{"compound": "OH-terminated amorphous TiO2 (4.1 OH nm⁻²)", "system": "reaction O-H* + Hf(NMe2)4 → O-Hf(NMe2)3* + HNMe2 (Hf(NMe2)4 = tetrakis(dimethylamido)hafnium) at a full inhibitor layer of bis(dimethylamino)dimethylsilane (bound by SiMe2(NMe2)2 + H* → SiC4H12N* + C2H7N; 2.0 per nm²), less one molecule per cell,, supercell area of 1.46 nm²", "method": "r²SCAN+rVV10", "remark": "an unconfirmed saddle; one patch of a glass that a learned potential made", "H–N distance of the forming or breaking bond in the activated complex [Å]": 1.94, "Hf–O distance of the forming or breaking bond in the activated complex [Å]": 2.34, "O–H distance of the forming or breaking bond in the activated complex [Å]": 0.98, "Hf–N distance of the forming or breaking bond in the activated complex [Å]": 2.16}
{"compound": "Hf0.5Zr0.5O2:Ti (25 cat%) in the monoclinic P21/c phase", "system": "0 GPa, Hf12Zr12Ti8O64 quasirandom supercell, single configuration", "method": "LDA", "remark": "not checked against measurements", "min(apc, bpc, cpc) [Å]": 4.985, "second-longest pseudocubic lattice parameter [Å]": 5.088, "maximum pseudocubic lattice parameter [Å]": 5.175}
{"compound": "reaction Ti(CH3CH(CH3)O)4* + H* → Ti(CH3CH(CH3)O)3* + CH3CH(CH3)OH* on Si-terminated C49-TiSi2(021) (axes a < c < b)", "method": "harmonic transition-state theory on optB88-vdW//rev-vdW-DF2", "remark": "the same calculation in rev-vdW-DF2 missed its lab check on barriers; the saddle is only one stage's, and another may be higher; a lower path, on which other bonds change too, may exist; DFT didn't follow the whole path", "log10 of the forward reaction rate per site in s⁻¹ at unit coverages and 200 °C": -8.3, "log10 of the forward reaction rate per site in s⁻¹ at unit coverages and 300 °C": -4.4, "log10 of the forward reaction rate per site in s⁻¹ at unit coverages and 400 °C": -1.7, "log10(k_rev/s⁻¹) at 300 °C, per site at unit coverages": 2.3}
{"compound": "H-covered Si(001)-2×1, strained by +1.5% in its plane", "system": "reaction PH3(g) + H* → PH2* + H2(g) (exchange with a surface group; the two bonds swap partners) at a surface Si atom, 2.44 nm² cell", "method": "r²SCAN+rVV10", "change in activation energy on including ZPE, with the adsorbed state as the initial state [eV]": -0.10, "ZPE contribution to the saddle-point energy relative to the separated reactants [eV]": -0.05, "ΔZPE_ads before reaction [eV]": 0.05, "zero-point vibrational energy (ZPVE) correction to the reaction energy between separated reactants and separated products [eV]": -0.10}
{"compound": "initially bare Ge(100), with buckled dimers (p(2×2)), after adsorbing 12.5 H per nm²", "system": "removal of one surface atom as GeH4(g), 1.28 nm² cell", "method": "rev-vdW-DF2//r²SCAN+rVV10", "remark": "not checked against measurements; a rebuilt layer, which a real surface needn't reach; an upper bound", "energy of removal at the most favourable site found, using surface ligands where any are needed [eV]": 0.88}
{"compound": "4H-SiC", "space_group": "P63mc", "system": "F on C's site next to a vacancy of C, 4H polytype, charge +2, spin 1/2, on the quasi-cubic site of C and the quasi-cubic site of C, about C1 symmetry, nucleus: Si with 2 C at 2.01 to 2.04 Å and 3 Si at 2.35 to 2.65 Å, 2.65 Å from the atom with the most spin", "method": "HSE06", "remark": "the isotropic part lacks core polarization", "weakest principal silicon-29 hyperfine coupling [MHz]": 73.1, "²⁹Si A-tensor principal component of second-largest magnitude [MHz]": 95.2, "largest-magnitude principal value of the ²⁹Si hyperfine tensor [MHz]": 107}
{"compound": "self-diffusion along the (310)[001] Σ5 symmetric tilt grain boundary of fcc Cu", "method": "r²SCAN", "remark": "this method missed its lab check", "Em^vac along [001] for Cu [eV]": 0.47, "Em^vac along [1-30] for Cu [eV]": 0.58, "copper self-interstitial migration barrier, [001] direction [eV]": 0.31, "copper self-interstitial migration barrier, [1-30] direction [eV]": 0.68}
{"compound": "the aqueous cleavage of the Si-H bond of Si(BH3⁻)(SiH3)(OH)-H (a cluster model of silicon with boron) by OH⁻", "system": "3 further explicit waters, etchant at 1 mol/L, associative path", "method": "ωB97M-V/C-PCM//B3LYP-D4", "remark": "this method missed its lab check; continuum solvation is poor at so high a charge", "reactant-complex free energy at 25 °C, referenced to the free reactants [kJ mol⁻¹]": 21.7, "first transition-state free energy referenced to the reactants at infinite separation (silicon–oxygen bond formation, 25 °C) [kJ mol⁻¹]": 71.5, "Gibbs free energy of the first intermediate (adduct) relative to the separated reactants at 25 °C [kJ mol⁻¹]": 66.9, "Gibbs free energy change ΔG on going from the separated reactants to the second TS (Si–H scission) at 25 °C [kJ mol⁻¹]": 74.6, "relative Gibbs energy ΔG of INT2 (bond cleaved, incoming group bound to the central atom, 25 °C, separated reactants as zero) [kJ mol⁻¹]": 28.1, "ΔG‡ for H transfer via TS3 measured from the separated reactants at 25 °C [kJ mol⁻¹]": 31.6}
{"compound": "pseudomorphic silver on aluminum (100)", "system": "2 ML thick", "method": "r²SCAN+rVV10", "Φ [eV]": 4.34, "min. distance, first deposited layer to substrate aluminum atoms [Å]": 2.80, "magnitude of the Hirshfeld spin population N↑ − N↓ per atom in the top layer [μ_B]": 0.00, "surface-layer d-band centre with respect to the Fermi level [eV]": -4.44}
{"compound": "reaction Ti(N(CH3)2)4* → Ti(CH3NCH2)(N(CH3)2)3* + H* on Al-terminated Al3Ti(110)", "method": "rev-vdW-DF2", "remark": "this method missed its lab check; the barrier may be too low, as DFT didn't follow the whole path", "reaction barrier measured from the adsorbed reactant [eV]": 1.27, "apparent activation barrier, referenced to the gas-phase reactant [eV]": -0.27}
{"compound": "amorphous indium gallium zinc oxide with an atomic ratio of In:Ga:Zn = 2:1:2", "system": "Ga atom (neighbours O at 1.84, 1.87 and 1.87 Å; H at 1.57 Å; nearest metal In at 3.01 Å; 1.57 Å from the defect) at an O vacancy holding one H (charge +1; as H on metal; the missing O was bonded to 2 Ga and 1 Zn; nearest metals Ga at 1.8 Å, Zn at 2.1 Å, Ga at 2.3 Å, Zn at 2.9 Å and In at 3.2 Å)", "method": "HSE06 ΔSCF on r²SCAN geometries", "remark": "not checked against measurements; a learned potential made the glass; without the cell's charged background, about 0.2 eV higher per unit of positive charge", "XPS chemical shift ΔEb of the Ga 2p level relative to its mean in the defect-free film [eV]": 0.14}
{"compound": "a-InGaZnO4", "system": "reaction Ga-O + H2 → Ga-H + H-O of one molecule with one Ga-O bond, at one 1.89 Å bond picked for a low transition state, with the attacked Ga bonded to 5 O, and the leaving O to 2 Ga and 1 Zn at angles of 96° and 149° to the bond, in the product", "method": "r²SCAN+rVV10", "remark": "a learned potential made the glass; other bonds change too; reducing the cations instead may be far more favourable; the attacked bond doesn't fully break", "q_Bader(attacked Ga) [e]": 1.92, "Bader charge on the leaving O atom [e]": -1.33, "net atomic charge of the molecule's attacking H from Bader analysis [e]": -0.45, "QTAIM charge of the transferred H atom [e]": 0.65}
{"compound": "freestanding (101)-oriented HfO2 thin film 8 cation layers thick, cut from the ferroelectric orthorhombic Pca2_1 phase", "system": "polar axis: c, adsorbed NH3: 1 per face, cell area: 36 Å²", "method": "r²SCAN+rVV10", "remark": "not checked against measurements; it may have no barrier to the lower form; sensitive to the arrangement of H; only metastable", "E_vac(P+ face) − E_vac(P− face) [eV]": -2.24, "shift in bulk-based ionization potential from the bare-slab value (averaged over both surfaces) [eV]": -0.22}
{"compound": "amorphous indium gallium zinc oxide with an atomic ratio of In:Ga:Zn = 1:3:2", "system": "In atom (with a share of the trapped electrons; neighbours O at 2.05, 2.23, 2.37 and 2.63 Å; nearest metal In at 2.90 Å; 1.44 Å from the defect) at an O vacancy holding one H (charge -1; as H on metal; the missing O was bonded to 2 In and 1 Ga; nearest metals In at 1.4 Å, In at 1.8 Å, Ga at 2.3 Å, Zn at 3.4 Å and Zn at 3.4 Å)", "method": "r²SCAN", "remark": "such values missed their lab check, which had only other elements; a learned potential made the glass; metals trap two of the electrons, and in HSE06 such forms are almost never as stable as charge +1", "¹¹⁵In NMR quadrupolar coupling parameter C_Q [MHz]": -423, "asymmetry parameter η of the electric field gradient tensor": 0.35}
{"compound": "the hcp Ru(0001) / ThSi2-type LaSi2(100) junction", "system": "listed from the bottom up, matched at 30:3 surface cells, strained by up to 1.5%, each crystal's close-packed rows turned from the last one's by 26°", "method": "PBEsol + Landauer transport", "remark": "the same calculation in r2SCAN missed its lab check on sharp joins of pure metals; an idealized interface", "specific resistance [fΩ m²]": 2.70, "1 − T̄ for electrons incident from the lower Ru (T̄ = mean transmission probability) [%]": 85.0, "average reflection probability of electrons arriving from the overlying LaSi2 [%]": 53.1, "Landauer conductance per unit cross-sectional area [×10¹⁵ S/m²]": 0.2557}
{"compound": "electron ionization of gaseous SiBr with loss of a neutral bromine atom to leave Si⁺ + 2e⁻", "method": "B2GP-PLYP-D3(BJ)//ωB97X-D3(BJ)", "remark": "not checked against measurements", "thermochemical threshold Eth(0 K) [eV]": 11.70}
{"compound": "wet-etch step in which NH3 in water breaks the Si-O bond of the SiO2 cluster model SiF3-OSiH3", "system": "plus 3 explicit H2O, etchant conc. 1 M, proceeding associatively", "method": "PBE0-D3(BJ)/SMD//B3LYP-D4", "remark": "this method missed its lab check", "Gibbs energy of activation at 25 °C taken as the largest increase from the reactants or any preceding minimum on or off the reaction path [kJ mol⁻¹]": 81.6, "lg(k/s⁻¹) per bond from Eyring theory at 25 °C and c(etchant) = 1 mol/L": -1.5}
{"compound": "gas-phase reaction ZnMe(NMe2) → ZnHMe + MeN=CH2", "method": "transition-state theory on ωB97M(2)//PBE0-D3(BJ)", "remark": "not checked against measurements", "log10[k∞(200 °C)/s⁻¹]": -6.7, "log10[k∞(300 °C)/s⁻¹]": -3.1, "log10[k∞(400 °C)/s⁻¹]": -0.6}
{"compound": "CHC* → CH* + C* on Rh(111)", "method": "r²SCAN+rVV10//rev-vdW-DF2", "remark": "not checked against measurements; the slab's lower magnetic state isn't used", "ΔE_rxn (species adsorbed separately) [eV]": -0.57}
{"compound": "gaseous ZrCl4(thf)", "system": "thf: tetrahydrofuran", "method": "PBE0-D3(BJ)", "smallest Zr-Cl interatomic distance, central atom to ligand [Å]": 2.351, "upper end of the range of central Zr to ligand Cl distances [Å]": 2.363, "R(Zr-O), central atom-ligand [Å]": 2.312, "partial charge on the central Zr from IAO population analysis [e]": 1.29, "QTAIM charge on the central Zr [e]": 2.44}
{"compound": "HfCp2Cl2 adsorbed on hydroxylated α-Al2O3(0001), with 15.3 bridging OH per nm²", "system": "molecularly adsorbed at 0.73 per nm²", "method": "r²SCAN+rVV10", "Bader net charge on the adsorbed molecule or its fragments [e]": 0.00, "ΔE_vac on adsorption [eV]": 0.62}
{"compound": "gaseous Zn2Cl4 in the saturated vapor over solid ZnCl2", "system": "layered P42/nmc structure, 2 f.u. per primitive cell", "method": "rev-vdW-DF2", "remark": "this method missed its lab check on differences between like compounds; melting and decomposition are ignored; this functional's sublimation energies depend on the pseudopotentials", "mole fraction at T(P_vap = 1 Torr)": 0.0024}
{"compound": "amorphous indium gallium zinc oxide with an atomic ratio of In:Ga:Zn = 4:2:3", "system": "O atom (bonded to 2 Ga and 1 Zn; 3.93 Å from the defect) at interstitial H (charge -1; as a hydroxyl; nearest metals Ga at 2.4 Å, Zn at 2.6 Å, Zn at 2.8 Å, In at 2.9 Å and Ga at 3.0 Å)", "method": "HSE06 on r²SCAN geometries", "remark": "such values missed their lab check; a learned potential made the glass; metals trap two of the electrons, and in HSE06 such forms are almost never as stable as charge +1", "NQCC C_Q for ¹⁷O [MHz]": 4.57}
{"compound": "Cl on O's site in amorphous In-Ga oxide (In:Ga = 1:5)", "system": "at an O site originally bonded to Ga at 1.85 Å, Ga at 1.86 Å, In at 2.18 Å, Fermi level at the conduction band minimum, against ½Cl2 and ½O2", "method": "r²SCAN", "remark": "a learned potential made the glass; not checked against measurements; one site in one model; includes a lasting rearrangement of the glass", "energy required to form the defect in charge state -1 [eV]": 3.61}